Simulation summary

RPBE predicts that a (001) slab of pyrite-type PdSe$_{2}$ (6.1 Å slab) (remark: doubtful: it includes the strain energy of another functional's geometry) has a surface formation energy of -0.2 J/m2.
PBE gives a (11-20) slab of rhombohedral GeSe (7.8 Å slab) (remark: doubtful: it includes the strain energy of another functional's geometry) a surface formation energy of 0.3 J/m2.
SevenNet-l3i5 (machine-learned potential) predicts that a (100) slab of Co$_{2}$HfSi$_{2}$ (space group I4/mmm) (7.4 Å slab) has a surface formation energy of 2.1 J/m2.
LDA predicts that the (001) surface of MoP4 (space group C2/c) (10.8 Å film) (remark: doubtful: it includes the strain energy of another functional's geometry) has a surface formation energy of 1.3 J/m2.
PBE predicts that a (010) slab of PtPd$_{3}$Ni$_{2}$Si$_{3}$ (space group Amm2) (5.3 Å slab) (remark: doubtful: it includes the strain energy of another functional's geometry) has a surface formation energy of 2.0 J/m2.
PBE gives the (001) surface of FeSi-type RuSi (space group P213) (9.4 Å film) (remark: doubtful: it includes the strain energy of another functional's geometry) a surface formation energy of 2.1 J/m2.
MACE-MPA-0 (machine-learned potential) predicts that a (010) slab of Nb$_{3}$WSi$_{8}$ (space group Immm) (8.1 Å slab) has a surface formation energy of 2.0 J/m2.
PET-MAD-S 1.6 (machine-learned potential) gives a (001) slab of Ta$_{2}$TiC$_{3}$ (space group Immm) (18.7 Å slab) a surface formation energy of 3.9 J/m2.